Computed values

Ba3RhZn (space group Pmmn) was studied in r2SCAN+rVV10, where its resistivity times mean free path along worst axis equals 35.7 ×10⁻¹⁶ Ω m².